HSE06 ΔSCF gives an O atom (bonded to 3 Si at 1.69 to 1.75 Å; 4.0 Å from the defect's centre; 0.4 Å into the amorphous SiO2 from the interface) at an O vacancy (charge +2; 2.7 Å into the amorphous SiO2 from the interface) in a stack of SiO2-covered Si3N4 (remark: atoms' shifts narrowly missed their lab check; one small model of the interface) a core-level shift (CLS) of O 1s from its mean binding energy inside the pristine (defect-free) amorphous SiO2 of 2.94 eV.
HSE06 ΔSCF gives an O atom (bonded to 2 Si at 1.63 Å with an angle of 128°; 5.2 Å into the amorphous SiO2 from the interface at the Si face (0001) of 4H-SiC) in a stack of SiO2/4H-SiC stack with (0001) and (000-1) interfaces (model 2) (remark: atoms' shifts narrowly missed their lab check; one small model of the interface) an O 1s XPS peak shift towards higher binding energy from the average position inside the amorphous SiO2 of 0.28 eV.
PBEsol ΔSCF on r²SCAN geometries predicts that an O atom (bonded to 2 W at 2.08 to 2.29 Å and 2 Hf at 2.08 to 2.32 Å; 1.7 Å into the monoclinic HfO2(010) from the electrode's outer plane) in a stack of monoclinic HfO2(010) between W(110) electrodes (remark: atoms' shifts narrowly missed their lab check; one small model of the interface; the shift's zero is unsure by a few tenths of an eV) has a core-level shift (CLS) of O 1s from its mean binding energy in (010)-oriented monoclinic HfO2 between 3 and 5.5 Å from the metal of -0.23 eV, an initial-state component of the O 1s binding-energy shift, referenced to the average peak position in m-HfO2(010) between 3 and 5.5 Å from the metal of 0.40 eV and a contribution of final-state effects to the oxygen 1s core-level shift, measured from the mean line of atoms lying 3 to 5.5 Å from the metal in monoclinic HfO2(010) of -0.63 eV.
PBEsol ΔSCF on r²SCAN geometries gives an O atom (bonded to 3 Al at 1.75 to 1.85 Å; 3.2 Å into the amorphous Al2O3 from the electrode's outer plane) in a stack of Mo(110)/a-Al2O3/Mo(110) (remark: atoms' shifts narrowly missed their lab check; one small model of the interface; the stack has a lower, rebuilt form; the shift's zero is unsure by a few tenths of an eV) an O 1s core-level shift with respect to the mean binding energy in a-Al2O3 3–5.5 Å from the metal of -0.21 eV, an initial-state O 1s CLS relative to the average line 3 to 5.5 Å into the amorphous Al2O3 from the metal of -0.50 eV and a total minus initial-state O 1s core-level shift (both relative to the mean line in amorphous Al2O3 at 3 to 5.5 Å from the metal) of 0.29 eV.
PBEsol ΔSCF on HSE06 geometries predicts that an O atom (bonded to 3 Al at 1.76 to 1.89 Å; 2.7 Å from the defect's centre; 2.4 Å into the amorphous Al2O3 from the interface) at an O vacancy (charge +2; 2.0 Å into the amorphous Al2O3 from the interface) in a stack of amorphous Al2O3 on amorphous InGaZnO4 (remark: atoms' shifts narrowly missed their lab check; one small model of the interface; includes a wider rearrangement of the stack) has a ΔBE (O 1s, same atom, with defect minus without) of 0.09 eV, an O 1s initial-state shift referenced to the same atom without the defect of 0.20 eV and a final-state relaxation contribution to the O 1s BE shift vs. the same atom with no defect of -0.11 eV.
r²SCAN ΔSCF gives S on O's site in bixbyite In2O3 (Ia-3) (charge 0, atom: O with 4 In at 2.15 to 2.23 Å, 2.9 Å from the defect) (remark: such values missed their lab check) a binding-energy shift of the O 1s photoemission peak from its position in the defect-free material of -0.23 eV, an O 1s initial-state CLS vs. defect-free bulk of -0.17 eV and a screening contribution to the O 1s binding-energy shift with respect to the pristine crystal of -0.06 eV.
PBEsol ΔSCF on HSE06 geometries gives an O atom (bonded to 2 Si at 1.63 to 1.64 Å with an angle of 142°; 3.2 Å from the defect's centre; 1.7 Å into the amorphous SiO2 from the interface) at a Si dangling bond (backed by three Si, a model of the Pb1 centre) (charge 0; spin moment 1 μB; 0.6 Å into the Si from the interface) in a stack of nitrided SiO2/Si(001) (remark: atoms' shifts narrowly missed their lab check; one small model of the interface; the mean of any spin-split line) a core-level shift (CLS) of O 1s from its mean binding energy inside the pristine (defect-free) amorphous SiO2 of -0.55 eV.
r²SCAN ΔSCF gives B at the Mg position in rock salt MgO (charge -1, atom: O with 5 Mg at 1.96 to 2.05 Å, 3.0 Å from the defect) (remark: such values missed their lab check) a binding-energy shift of the O 1s photoemission peak from its position in the defect-free material of -1.35 eV, an O 1s initial-state CLS vs. defect-free bulk of -1.37 eV and a screening contribution to the O 1s binding-energy shift with respect to the pristine crystal of 0.02 eV.
r²SCAN ΔSCF on r²SCAN+rVV10 geometries gives an O atom (in C8H10O2Ru; bonded to C, and to 2 Mo of the surface) of reacted tricarbonyl(2,3-dimethylbutadiene)ruthenium (split into C8H10O2Ru (on Mo) and CO (on Mo)) on bare (110)-oriented molybdenum surface (coverage = 0.89/nm2) (remark: not checked against measurements; other products may be lower) an O 1s binding energy plus the adsorbate-free surface's work function, minus the 1s binding energy of O bonded to C in gas-phase Ru(dmbd)(CO)3 of -3.32 eV, an initial-state part of the O 1s shift (relative to O bonded to C in gaseous Ru(dmbd)(CO)3, after adding the adsorbate-free surface's work function) of -0.18 eV and a final-state (screening) part of the O 1s shift (relative to O bonded to C in gaseous Ru(dmbd)(CO)3, after adding the adsorbate-free surface's work function) of -3.14 eV.
HSE06 ΔSCF on r²SCAN geometries gives an O atom (neighbours Ga at 1.82 Å (which has 4 O), Ga at 1.89 Å (5 O), In at 2.09 Å (5 O); 2.66 Å from the defect) at an O vacancy (charge 0; the missing O was bonded to 1 In, 2 Ga and 1 Zn; nearest metals Ga at 1.6 Å, In at 1.7 Å, Ga at 2.5 Å, Zn at 2.6 Å and In at 3.8 Å) in a-In–Ga–Zn–O with cation ratio In:Ga:Zn = 1:2:1 (remark: not checked against measurements; a learned potential made the glass) an O 1s BE shift vs. mean O BE of the defect-free film of 0.23 eV.
PBEsol ΔSCF on HSE06 geometries predicts that an O atom (bonded to 3 Al at 1.75 to 1.88 Å; 4.2 Å from the defect's centre; 5.3 Å into the amorphous Al2O3 from the interface) at interstitial H (charge +1; 5.1 Å into the amorphous Al2O3 from the interface) in a stack of amorphous SiO2 with an amorphous Al2O3 overlayer (remark: atoms' shifts narrowly missed their lab check; one small model of the interface; includes a wider rearrangement of the stack) has a core-level shift (CLS) of O 1s from its mean binding energy inside the pristine (defect-free) amorphous Al2O3 of 0.89 eV, an O 1s binding energy shift due to initial-state effects, relative to the line averaged over the interior of the amorphous Al2O3 before the defect is introduced of 0.94 eV and a screening contribution to the O 1s binding-energy shift with respect to the average inside the a-Al2O3 without the defect of -0.05 eV.
r²SCAN ΔSCF gives an O atom (neighbours Ga at 1.87 Å (which has 4 O), Zn at 2.04 Å (3 O), Zn at 2.06 Å (4 O), In at 2.18 Å (6 O); 2.69 Å from the defect) at interstitial H (charge -1; as H on metal; nearest metals Zn at 1.6 Å, Zn at 2.0 Å, In at 2.7 Å, Ga at 2.8 Å and Zn at 3.1 Å) in amorphous InGaZnO4 generated with a cooling rate of 270 K/ps (remark: not checked against measurements; a learned potential made the glass; usually not the lowest form at this charge; includes a lasting rearrangement of the glass; without the cell's charged background, about 0.2 eV higher per unit of positive charge) an O 1s BE shift vs. mean O BE of the defect-free film of -0.13 eV.
PBEsol ΔSCF on r²SCAN geometries predicts that In on Ga's site next to a vacancy of O in beta-Ga2O3 (C2/m) (charge 0, on the O site with 3 Ga at 1.84 to 1.94 Å and the Ga site with 4 O at 1.84 to 1.87 Å, atom: O with 2 Ga at 1.90 to 1.91 Å and 1 In at 2.08 Å, 2.1 Å from the defect) (remark: such values missed their lab check) has an O 1s XPS chemical shift vs. the equivalent site in the defect-free crystal of -0.66 eV and an O 1s core-level shift with respect to the site-averaged pristine bulk value of -0.88 eV.
LAK ΔSCF on r²SCAN geometries predicts that an O atom (neighbours Ga at 1.82 Å (which has 4 O), Zn at 1.99 Å (5 O), In at 2.08 Å (6 O); 3.38 Å from the defect) at an O vacancy (charge 0; the missing O was bonded to 1 In and 2 Ga; nearest metals Ga at 1.5 Å, In at 1.7 Å, Ga at 2.9 Å, In at 3.0 Å and Zn at 3.2 Å) in a-In–Ga–Zn–O with cation ratio In:Ga:Zn = 4:2:3 (remark: not checked against measurements; a learned potential made the glass) has an O 1s BE shift vs. mean O BE of the defect-free film of -0.24 eV.
r²SCAN ΔSCF on HSE06 geometries gives an O atom (bonded to 3 Hf at 2.08 to 2.13 Å; 6.5 Å into the amorphous HfO2 from the interface) in a stack of HfO2 on (001)-oriented Si (remark: atoms' shifts narrowly missed their lab check; one small model of the interface) an O 1s XPS peak shift towards higher binding energy from the average position inside the amorphous HfO2 of 0.13 eV.
PBEsol ΔSCF on r²SCAN geometries predicts that an O atom (bonded to 4 Hf at 2.04 to 2.83 Å; 2.6 Å from the defect's centre; 4.5 Å into the amorphous HfO2 from the electrode's outer plane) at an O vacancy (4.3 Å into the amorphous HfO2 from the electrode's outer plane) in a stack of non-crystalline HfO2 confined between the (001) faces of two TiN electrodes (remark: atoms' shifts narrowly missed their lab check; one small model of the interface; the stack has a lower, rebuilt form; the shift's zero is unsure by a few tenths of an eV) has an O 1s core-level shift relative to the mean binding energy 3 to 5.5 Å from the metal in defect-free amorphous HfO2 of -0.11 eV, an initial-state O 1s binding-energy shift with respect to the mean peak position 3–5.5 Å from the metal in amorphous HfO2 without the defect of 0.08 eV and a total minus initial-state O 1s binding-energy shift, both referenced to the average 3–5.5 Å from the metal in amorphous HfO2 without the defect of -0.19 eV.